Computed values

With DD-r2SCANH, we obtain for Na2Ba2UO2S4 in P-1 a theoretical E_g^dir of 3.168 eV.
With evGW0@r2SCAN, we obtain for SnCdSe2 in P3m1 (with the lattice vectors of PbCdSe2) a theoretical E_g^dir of 1.476 eV.
Calculations on WMo2Se2Te4 in P3m1 with BEEF-vdW yield a theoretical E_g^dir of 0.531 eV.
Calculations on ordered LaSc1.5Ga0.5N3 in Pm with HSE06 yield a theoretical E_g^dir of 1.095 eV.